Computed values

Compound & System & Functional & Remark & Gibbs energy barrier at 25 °C (largest rise from the reactants or any minimum reached first, even off the path) [kJ/mol] & Log10 of the Eyring rate per bond in s⁻¹ (25 °C, 1 mol/L of etchant) \\
\hline
aqueous cleavage of the Zn-O bond of Zn(OH)(H2O)2-OZn(OH)(H2O)2 (a cluster model of an oxide of In, Ga, Zn or Sn, such as IGZO or ITO) by NH2OH (by its O) & 3 added explicit waters, c(etchant) = 1 mol/L, via initial addition of the new group to the metal & ωB97M-V/C-PCM//B3LYP-D4 & this method missed its lab check; the metal has fewer neighbors than in many solids, so may react far more easily than its film; the metal may hold too few waters; ωB97M-V's barriers on metals are below measured ones; forms with a further bridge, which can be much lower, were left out & 41.4 & 5.5 \\